Calculated properties

magnesium chromate (MgCrO<sub>4</sub>) (C2/m, #12), P<sub>O</sub> (site 3 of 5), 1 out of 32 by PBEsol => net spin moment of the cell 3 μB, largest spin moment on one atom 0.744 μB
8H-zinc sulfide, I<sub>S</sub> (site 4 of 4), 12.5% I substitution by PBEsol+U (remark: doubtful: the moment doesn't fit the electron count, so bands are partly filled on this k-mesh) => net spin moment of the cell 0.619 μB, largest spin moment on one atom 0.141 μB
sodium hexafluorobismuthate (R3̄), neutral fluorine vacancy, supercell of 32 atoms by r2SCAN+D3(BJ)-ATM => net spin moment of the cell 1 μB, largest spin moment on one atom 0.167 μB
Cs<sub>3</sub>TeO<sub>4</sub>F (P-43m, #215), Cl<sub>O</sub>, 1 out of 16 by PBEsol => net spin moment of the cell 1 μB, largest spin moment on one atom 0.224 μB
Na2AcYSe4 (P2/m), neutral Ac vacancy, 32-atom cell by PBEsol (remark: doubtful: the moment doesn't fit the electron count, so bands are partly filled on this k-mesh) => net spin moment of the cell 2.877 μB, largest spin moment on one atom 0.311 μB
ZnCd<sub>2</sub>MgTe<sub>4</sub> (R3m, #160), Sb<sub>Te</sub> (next to 1 Cd and 3 Zn), 1 out of 16 by r2SCAN (remark: doubtful: the moment doesn't fit the electron count, so bands are partly filled on this k-mesh) => net spin moment of the cell 0.527 μB, largest spin moment on one atom 0.097 μB
kotoite-type Co<sub>3</sub>B<sub>2</sub>O<sub>6</sub>, Fe<sub>Co</sub> (site 1 of 2), 1 out of 12 by r2SCAN+rVV10 (remark: not the ground state) => net spin moment of the cell 37 μB, largest spin moment on one atom 3.558 μB
Ga<sub>6</sub>N<sub>2</sub>P<sub>3</sub>As (P3m1, #156), Se<sub>As</sub>, 1 out of 4 by PBEsol (remark: doubtful) => net spin moment of the cell 0.382 μB, largest spin moment on one atom 0.024 μB
SnCdK<sub>2</sub> (Cmcm, #63), Sn<sub>Cd</sub><sup>0</sup>, 32-atom supercell by AM05 (remark: doubtful: the moment doesn't fit the electron count, so bands are partly filled on this k-mesh) => net spin moment of the cell 1.128 μB, largest spin moment on one atom 0.138 μB
t-hafnium oxide, Re<sub>Hf</sub>, 1 out of 16 by r2SCAN+rVV10 => net spin moment of the cell 1 μB, largest spin moment on one atom 0.585 μB
fergusonite yttrium niobate, Ru<sub>Y</sub>, 1 out of 4 by WC => net spin moment of the cell 5 μB, largest spin moment on one atom 3.166 μB
Ga<sub>4</sub>In<sub>2</sub>PAs<sub>5</sub> (P3m1, #156), Pb<sub>In</sub> (next to 1 As and 3 P), 25% Pb substitution by LDA (remark: doubtful) => net spin moment of the cell 0.219 μB, largest spin moment on one atom 0.088 μB